First-principles data

MACE-MPA-0 (machine-learned potential) predicts that a sheet of VTe2 has a mean in-plane stiffness (2D Young's modulus) of 44.16 N/m. PBEsol gives a sheet of CdH2O2 a mean in-plane stiffness (2D Young's modulus) of 34.98 N/m. PBE+D3(BJ) gives a two-dimensional (2D) nanosheet of CdCl$_2$ a mean in-plane stiffness (2D Young's modulus) of 26.49 N/m. LDA predicts that a sheet of GeSe has a mean in-plane stiffness (2D Young's modulus) of 40.70 N/m. PW91 gives a two-dimensional (2D) nanosheet of MoSe$_2$ a mean in-plane stiffness (2D Young's modulus) of 102.6 N/m. PET-MAD-S 1.6 (machine-learned potential) gives a two-dimensional (2D) nanosheet of ZrSe$_2$ a mean in-plane stiffness (2D Young's modulus) of 66.31 N/m. Stillinger-Weber (force field) gives a sheet of WTe2 a mean in-plane stiffness (2D Young's modulus) of 83.63 N/m. PBEsol predicts that a two-dimensional (2D) nanosheet of MoO$_2$ has a mean in-plane stiffness (2D Young's modulus) of 217.9 N/m.